We ran PET-OMat-S+D3(BJ) (machine-learned potential) on Hg5MgSe4Te2 (P31m, trigonal) and found that its elastic constant C44 is 9.66 GPa, its Poisson's ratio (Hill average) is 0.379, its longitudinal speed of sound in a polycrystal is 2.874 km/s, its transverse speed of sound in a polycrystal is 1.268 km/s and its elastic Debye temperature is 136.1 K.
When Ni2PSiY (I4mm, tetragonal) is calculated with MACE-MPA-0 (machine-learned potential), the elastic constant C44 is 84.17 GPa, the Poisson's ratio (Hill average) is 0.266, the longitudinal speed of sound in a polycrystal is 6.129 km/s, the transverse speed of sound in a polycrystal is 3.461 km/s and the elastic Debye temperature is 468.3 K.
When AlHfLiPt (F-43m, cubic) is calculated with DFT-HSE06, the elastic constant C44 is 121.2 GPa, the Poisson's ratio (Hill average) is 0.247, the longitudinal speed of sound in a polycrystal is 4.973 km/s, the transverse speed of sound in a polycrystal is 2.882 km/s and the elastic Debye temperature is 382.8 K.
We ran PET-MAD-S 1.6 (machine-learned potential) on MgZn4Se5 (R3m) and found that its elastic constant C44 is 22.25 GPa, its Poisson's ratio (Hill average) is 0.301, its longitudinal speed of sound in a polycrystal is 4.378 km/s, its transverse speed of sound in a polycrystal is 2.338 km/s and its elastic Debye temperature is 271.8 K.
We ran PET-MAD-S 1.6 (machine-learned potential) on InGa2B2Sb5 (R3m) and found that its elastic constant C44 is 33.44 GPa, its Poisson's ratio (Hill average) is 0.250, its Vickers hardness (empirical estimate) is 5.214 GPa, its longitudinal speed of sound in a polycrystal is 4.226 km/s, its transverse speed of sound in a polycrystal is 2.439 km/s and its elastic Debye temperature is 274.6 K.
We ran MACE-MPA-0 (machine-learned potential) on Al4As3In2N3 (P3m1, trigonal) and found that its elastic constant C44 is 31.68 GPa, its Poisson's ratio (Hill average) is 0.350, its longitudinal speed of sound in a polycrystal is 5.295 km/s, its transverse speed of sound in a polycrystal is 2.546 km/s and its elastic Debye temperature is 323.8 K.
We ran PET-OMat-S (machine-learned potential) on Sn2V5Zr (P-4m2, tetragonal) and found that its elastic constant C44 is 20.42 GPa, its Poisson's ratio (Hill average) is 0.357, its longitudinal speed of sound in a polycrystal is 4.878 km/s, its transverse speed of sound in a polycrystal is 2.298 km/s and its elastic Debye temperature is 302.2 K.
When Al2MoW (P4mm, tetragonal) is calculated with PET-MAD-S 1.6 (machine-learned potential), the elastic constant C44 is 125.2 GPa, the Poisson's ratio (Hill average) is 0.262, the longitudinal speed of sound in a polycrystal is 5.723 km/s, the transverse speed of sound in a polycrystal is 3.252 km/s and the elastic Debye temperature is 433.5 K.
We ran DFT (LDA) on MoPtAl2 (P4/mmm) (remark: doubtful: differences from other cells or methods may come from unequal k-meshes, smearings or other settings) and found that its elastic constant C44 is 118.0 GPa.
We ran MACE-MPA-0 (machine-learned potential) on AlCe2O6Ti (R-3, rhombohedral) (remark: doubtful: the cell is unstable against strain in DFT) and found that its elastic constant C44 is 69.83 GPa, its Poisson's ratio (Hill average) is 0.347, its longitudinal speed of sound in a polycrystal is 6.326 km/s, its transverse speed of sound in a polycrystal is 3.063 km/s and its elastic Debye temperature is 454.0 K.
When RbNaAg2Te2 (P-3m1) is calculated with MACE-MPA-0 (machine-learned potential), the elastic constant C44 is 11.53 GPa, the Poisson's ratio (Hill average) is 0.275, the longitudinal speed of sound in a polycrystal is 2.808 km/s, the transverse speed of sound in a polycrystal is 1.565 km/s and the elastic Debye temperature is 166.1 K.
We ran SevenNet-0 (machine-learned potential) on AgO4VZn (I-4, tetragonal) and found that its elastic constant C44 is 15.80 GPa, its Poisson's ratio (Hill average) is 0.391, its longitudinal speed of sound in a polycrystal is 4.120 km/s, its transverse speed of sound in a polycrystal is 1.743 km/s and its elastic Debye temperature is 232.5 K.
When BeCd3SeTe3 (P3m1, trigonal) is calculated with PET-OMAD-S+D3(BJ) (machine-learned potential), the elastic constant C44 is 13.47 GPa, the Poisson's ratio (Hill average) is 0.356, the longitudinal speed of sound in a polycrystal is 3.471 km/s, the transverse speed of sound in a polycrystal is 1.640 km/s and the elastic Debye temperature is 179.9 K.
When AgI6LiPb2 (R3, rhombohedral) is calculated with MACE-MPA-0 (machine-learned potential), the elastic constant C44 is 1.99 GPa, the Poisson's ratio (Hill average) is 0.436, the longitudinal speed of sound in a polycrystal is 1.916 km/s, the transverse speed of sound in a polycrystal is 0.643 km/s and the elastic Debye temperature is 64.10 K.
When Al2CoFe (Fm-3m, cubic) (under 15 GPa) is calculated with DFT-r2SCAN, the elastic constant C44 is 192.3 GPa, the Poisson's ratio (Hill average) is 0.233, the longitudinal speed of sound in a polycrystal is 8.587 km/s, the transverse speed of sound in a polycrystal is 5.068 km/s and the elastic Debye temperature is 760.7 K.
We ran PET-OMat-S (machine-learned potential) on Al6NiRu5 (P4/mmm, tetragonal) and found that its elastic constant C44 is 115.3 GPa, its Poisson's ratio (Hill average) is 0.280, its longitudinal speed of sound in a polycrystal is 6.463 km/s, its transverse speed of sound in a polycrystal is 3.574 km/s and its elastic Debye temperature is 499.9 K.
We ran MACE-MPA-0 (machine-learned potential) on TaMoVCrC2 (P4mm) and found that its elastic constant C44 is 110.5 GPa, its Poisson's ratio (Hill average) is 0.287, its longitudinal speed of sound in a polycrystal is 7.137 km/s, its transverse speed of sound in a polycrystal is 3.897 km/s and its elastic Debye temperature is 572.9 K.
We ran PET-OMat-S (machine-learned potential) on Au3Nb (P4/mmm, tetragonal) and found that its elastic constant C44 is 41.49 GPa, its Poisson's ratio (Hill average) is 0.385, its longitudinal speed of sound in a polycrystal is 3.523 km/s, its transverse speed of sound in a polycrystal is 1.522 km/s and its elastic Debye temperature is 195.7 K.
When Ag2BInSe4 (I-4, tetragonal) is calculated with MACE-MPA-0 (machine-learned potential), the elastic constant C44 is 17.81 GPa, the Poisson's ratio (Hill average) is 0.378, the longitudinal speed of sound in a polycrystal is 3.578 km/s, the transverse speed of sound in a polycrystal is 1.585 km/s and the elastic Debye temperature is 183.9 K.
We ran PET-OMat-S (machine-learned potential) on Ga3InSb4 (R3m, rhombohedral) and found that its elastic constant C44 is 21.19 GPa, its Poisson's ratio (Hill average) is 0.252, its Vickers hardness (empirical estimate) is 3.551 GPa, its longitudinal speed of sound in a polycrystal is 3.652 km/s, its transverse speed of sound in a polycrystal is 2.103 km/s and its elastic Debye temperature is 219.8 K.
We ran Stillinger-Weber (force field) on Cd2S2Te3Zn3 (R3m, rhombohedral) and found that its elastic constant C44 is 24.98 GPa, its Poisson's ratio (Hill average) is 0.311, its longitudinal speed of sound in a polycrystal is 4.332 km/s, its transverse speed of sound in a polycrystal is 2.270 km/s and its elastic Debye temperature is 252.8 K.
When CuLaYZn (P4mm, tetragonal) is calculated with MACE-MPA-0 (machine-learned potential), the elastic constant C44 is 29.20 GPa, the Poisson's ratio (Hill average) is 0.295, the longitudinal speed of sound in a polycrystal is 3.769 km/s, the transverse speed of sound in a polycrystal is 2.032 km/s and the elastic Debye temperature is 234.9 K.
When AlY3 (Pm-3m, cubic) is calculated with DFT-r2SCAN, the elastic constant C44 is 40.45 GPa, the Poisson's ratio (Hill average) is 0.225, the longitudinal speed of sound in a polycrystal is 4.654 km/s, the transverse speed of sound in a polycrystal is 2.771 km/s and the elastic Debye temperature is 303.1 K.
When CoMoSi (P-62m, hexagonal) is calculated with MACE-MPA-0 (machine-learned potential), the elastic constant C44 is 173.3 GPa, the Poisson's ratio (Hill average) is 0.318, the longitudinal speed of sound in a polycrystal is 7.048 km/s, the transverse speed of sound in a polycrystal is 3.644 km/s and the elastic Debye temperature is 525.1 K.
When CaIrN (P42/mmc) is calculated with PET-OMAD-S (machine-learned potential) (remark: doubtful: it relaxed to a cell whose proportions differ from the given one's by over 8%), the elastic constant C44 is 52.84 GPa, the Poisson's ratio (Hill average) is 0.278, the longitudinal speed of sound in a polycrystal is 5.004 km/s, the transverse speed of sound in a polycrystal is 2.776 km/s and the elastic Debye temperature is 372.4 K.
We ran PET-MAD-S 1.6+D3(BJ) (machine-learned potential) on In3Ga3Sb4As2 (P3m1) and found that its elastic constant C44 is 21.27 GPa, its Poisson's ratio (Hill average) is 0.285, its Vickers hardness (empirical estimate) is 3.845 GPa, its longitudinal speed of sound in a polycrystal is 3.880 km/s, its transverse speed of sound in a polycrystal is 2.128 km/s and its elastic Debye temperature is 229.1 K.
When AuTi2 (I4/mmm, tetragonal) is calculated with PET-OMat-S (machine-learned potential), the elastic constant C44 is 80.72 GPa, the Poisson's ratio (Hill average) is 0.324, the longitudinal speed of sound in a polycrystal is 4.561 km/s, the transverse speed of sound in a polycrystal is 2.326 km/s and the elastic Debye temperature is 300.5 K.
We ran PET-MAD-S 1.6 (machine-learned potential) on Al2BaMg6 (P4/mmm, tetragonal) and found that its elastic constant C44 is 36.16 GPa, its Poisson's ratio (Hill average) is 0.252, its longitudinal speed of sound in a polycrystal is 5.168 km/s, its transverse speed of sound in a polycrystal is 2.977 km/s and its elastic Debye temperature is 335.8 K.
We ran MACE-MPA-0 (machine-learned potential) on CdGaZr4 (I422, tetragonal) and found that its elastic constant C44 is 45.55 GPa, its Poisson's ratio (Hill average) is 0.360, its longitudinal speed of sound in a polycrystal is 4.251 km/s, its transverse speed of sound in a polycrystal is 1.988 km/s and its elastic Debye temperature is 238.4 K.
When ScTiNi4Al2 (P4/mmm) is calculated with MACE-MPA-0 (machine-learned potential), the elastic constant C44 is 78.55 GPa, the Poisson's ratio (Hill average) is 0.330, the longitudinal speed of sound in a polycrystal is 5.941 km/s, the transverse speed of sound in a polycrystal is 2.991 km/s and the elastic Debye temperature is 421.8 K.
We ran SevenNet-0 (machine-learned potential) on Al2Co3Nb (P4/mmm, tetragonal) and found that its elastic constant C44 is 59.12 GPa, its Poisson's ratio (Hill average) is 0.405, its longitudinal speed of sound in a polycrystal is 5.960 km/s, its transverse speed of sound in a polycrystal is 2.384 km/s and its elastic Debye temperature is 344.8 K.
We ran MACE-MPA-0 (machine-learned potential) on NiSiZn2 (I4/mmm, tetragonal) and found that its elastic constant C44 is 22.76 GPa, its Poisson's ratio (Hill average) is 0.384, its longitudinal speed of sound in a polycrystal is 4.952 km/s, its transverse speed of sound in a polycrystal is 2.146 km/s and its elastic Debye temperature is 307.0 K.